Simulation summary

We ran r2SCAN+rVV10 on an N atom (in C10H24N3W; bonded to 2 C and W) of reacted W(NtBu)2(NMe2)2 (split into C10H24N3W (on Mo) and C2H6N (on Mo)) on pristine Mo(110) (surface concentration Γ = 0.65 nm⁻²) (remark: other products may be lower) and found that its shortest N–C bond is 1.45 Å, its longest N–C bond is 1.46 Å, its N–W bond length is 1.97 Å and its height along the surface normal, measured from the adsorbate-free slab's topmost heavy atom is 3.5 Å. We ran r2SCAN+rVV10 on an N atom (in C5H9N2, which has no bond to the surface; bonded to 3 C; one of 2 alike) of reacted 1,3-dimethylimidazol-2-ylidene (turned into C5H9N2 (with H from the slab, with no bond to the surface)) on TMS-silylated amorphous SiO2 with 2.1 O-SiMe3 and 2.1 OH per nm² (surface concentration Γ = 0.69 nm⁻²) (remark: one small patch, and a learned potential made the glass; the surface is metastable, as it has a lower form; other products may be lower) and found that its shortest N–C bond is 1.33 Å, its longest N–C bond is 1.46 Å and its height along the surface normal, measured from the adsorbate-free slab's topmost heavy atom is -1.8 Å.